HSE06+D3 run on Sc8Se6Te3S3 in P2/m finished: volume per atom = 26 Å3/atom
r2SCAN run on Ru7Ta6 in R-3m, rhombohedral finished: formation energy = -0.2 eV atom⁻¹
PBEsol run on InNi4Pd in F-43m, cubic finished: DOS within ~0.4 eV of EF = 1.164 states/eV per atom
LDA run on TiVC in I-4m2, neutral C vacancy (next to 4 Ti and 2 V), 30-atom cell (remark: doubtful: the average over energy may be far from the value at the Fermi level itself, and can even change the other way) finished: DOS within ~0.4 eV of EF = 0.769 states/eV per atom
PBEsol run on Ti4TaAl5 in P2/m, (110) surface, 10.3 Å film finished: workfunction = 3.8 eV
PBEsol run on Al4Rh3Ru in Pmmm, orthorhombic finished: DOS within ~0.4 eV of EF = 0.204 states/eV per atom
LDA run on Li2BrI in Cm, Se substituting for Br (site 1 of 2), 1 in 12 finished: total magnetic moment per cell = 1 Bohr magnetons, largest local magnetic moment (spin contribution) = 0.313 Bohr magnetons
r2SCAN run on Ga2CaAs2O7 in R32, rhombohedral, neutral arsenic-site vacancy, 36-atom cell finished: total magnetic moment per cell = 3 Bohr magnetons, largest local magnetic moment (spin contribution) = 0.621 Bohr magnetons
HISS run on Fe3CuSb4Te4 in Pm (remark: not the ground state) finished: largest local magnetic moment (spin contribution) = 2.897 Bohr magnetons
Hartree-Fock run on AlRuSrO6 in P312, trigonal finished: largest local magnetic moment (spin contribution) = 2.480 Bohr magnetons
HSE06 run on Y5Ni2As in Fmmm, neutral Ni vacancy, 32-atom cell finished: DOS within ~0.4 eV of EF = 0.655 states/eV per atom
r2SCAN run on MgAg8Sn2 in C2/m, (110) surface, 11.8 Å film finished: workfunction = 4.2 eV
SOGGA run on MnCuRbTe2 in Imm2, orthorhombic, neutral manganese-site vacancy, 30-atom cell finished: total magnetic moment per cell = 3.002 Bohr magnetons, largest local magnetic moment (spin contribution) = 3.957 Bohr magnetons
HSE06 run on Ag4YMg8 in C2/m, monoclinic, substitutional lithium on the magnesium site (12-fold site), 1 in 16 (remark: doubtful: it includes the strain energy of another functional's geometry) finished: energy of substitution = 0.1 eV
PBEsol run on (001)-oriented CsTeSe3 surface in P21/c, monoclinic, 6.5 Å film (remark: doubtful: the gap is so narrow that the bands may be crossed or inverted) finished: computed min. direct gap = 0.477 eV
r2SCAN run on (110)-oriented full-Heusler Co2TiGe surface, 8.2 Å film (remark: doubtful) finished: surface energy σ = 2.2 J/m^2